Task: estimate the harmonic transition-state theory on rev-vdW-DF2 result for Al(CH3CH(CH2)CH3)2(ad) + ScI3(ad) → Al(CH3CH(CH2)CH3)2I(ad) + ScI2(ad) on Al3Sc(111) (Al/Sc-terminated) (remark: this method missed its lab check on barriers; an adsorbate has partly split; close to its periodic image, so may depend on the cell's size).
Answer: log10 of the backward rate constant in s⁻¹ (300 °C, per site at unit coverages) 7.9

Q: What does PBE0-D3(BJ) give for the gas-phase reaction AlH2(dmap) → AlH(CH3N(CH2)CH2CH(CH3)O) + H2 (dmap: 1-dimethylamino-2-propoxide) (remark: the same calculation in ωB97M-V missed its lab check)?
A: The reaction enthalpy at 298 K is 121.0 kJ/mol and the reaction entropy at 298 K and 1 bar is 113 J/(mol K).